DFT results

MgAg2TeSe4 [Imma, no. 74] by PET-OMat-S (machine-learned potential) -> formation enthalpy -0.31 eV/atom
RhAg7 [Fm-3m, no. 225] by DFT-r2SCAN -> formation enthalpy 0.08 eV/atom
Mg2Zn4SSe5 [P3m1, no. 156] by DFT-r2SCAN -> formation enthalpy -1.05 eV/atom
CdSiO3 [R-3, no. 148] by SCAN (remark: doubtful: it includes the strain energy of another functional's geometry) -> formation enthalpy -2.26 eV/atom; vs measured: CdSiO3 (monoclinic, P21/c): formation enthalpy -1189 kJ/mol (298 K)
CaAgF4 [I4/mcm] by SevenNet-l3i5 (machine-learned potential) -> formation enthalpy -2.58 eV/atom
Ba3Rh3Cu2IrSn6 [F222] by DFT-r2SCAN -> formation enthalpy -0.50 eV/atom
tetragonal TlS [I4/mcm] by r2SCAN+rVV10 (remark: doubtful: it includes the strain energy of another functional's geometry) -> formation enthalpy -0.37 eV/atom; vs measured: formation enthalpy -52.72 kJ/mol (298 K)
HfTi3In2Al2 [I4mm, no. 107] by PET-OMAD-S (machine-learned potential) -> formation enthalpy -0.31 eV/atom
TaVSi [P-62m, no. 189] by DFT-PBEsol -> formation enthalpy -0.59 eV/atom
Mg6SiCTe2 [Fm-3m, no. 225] by revTPSS -> formation enthalpy -0.33 eV/atom
SiSTe [P2_1/c, no. 14] by r2SCAN+D3(BJ) -> formation enthalpy -0.42 eV/atom
TaNb2Ge6 [C222, no. 21] by DFT-PBEsol -> formation enthalpy -0.41 eV/atom
BaCa2MgSnSiO8 [P3, no. 143] by DFT-PBEsol -> formation enthalpy -2.70 eV/atom
Ba2NiB2O6 [C2/m] by DFT-r2SCAN -> formation enthalpy -2.67 eV/atom
Rb4Al2InGa3 [Cm, no. 8] by PET-OMat-S (machine-learned potential) -> formation enthalpy -0.06 eV/atom
MgPt2Si2 [C2/m, no. 12] by r2SCAN+SOC -> formation enthalpy -0.71 eV/atom